Simulation summary

compound & symmetry & system & functional & remark & result \\
\hline
Mo2CrAl3Ge3 & Fdd2 & - & r²SCAN & - & bulk elastic modulus 149 GPa \\
(0 1 3)-oriented HfNiSi surface & #62 & no spin & r²SCAN & - & electron work function 4.23 eV \\
GeV$_{2}$O$_{7}$ & #14 & - & r²SCAN+rVV10 & - & calculated E$_{gap}$ 1.66 eV \\
Cu3AlAs2 & Aem2 & - & r²SCAN+rVV10 & - & mass density 6.69 g/cc; ΔE vs. competing phases 179 meV/atom; E$_{coh}$ 3.73 eV/atom; density of states at the Fermi level 0.14 per eV per atom \\
Sc2Fe3Co & P63/mmc & - & r²SCAN & - & V/N 14.5 Å³/atom \\
V$_{2}$Fe$_{2}$C & #129 & - & r²SCAN & - & maximum on-site magnetic moment 2.65 Bohr magnetons; saturation magnetic polarisation J$_{s}$ 0.69 T; modulus of the electron spin polarization P(E$_{F}$) 47 % \\
Cs$_{6}$LiTl$_{5}$Sn$_{7}$ & #8 & - & HSE06 & - & calculated E$_{gap}$ 1.17 eV \\
Pt$_{2}$TiSiS$_{6}$ & #63 & - & r²SCAN+rVV10 & the magnetic order is undecided & magnetic moment 0.00 Bohr magnetons per atom \\
Ag$_{2}$IrWO$_{6}$ & #2 & - & r²SCAN & - & E$_{form}$ -1.22 eV/atom \\
(1 0 5)-oriented Zr$_{2}$O$_{2}$Te surface & #139 & - & r²SCAN & - & surface energy γ 0.92 J/m^2 \\
(0 0 1)-oriented Hf$_{4}$FeC$_{3}$P$_{2}$ surface & #11 & - & r²SCAN & - & surface energy γ 1.69 J/m^2 \\
CuAlTe2 & I-42d & - & r²SCAN+rVV10 & - & magnetic moment 0.00 Bohr magnetons per atom \\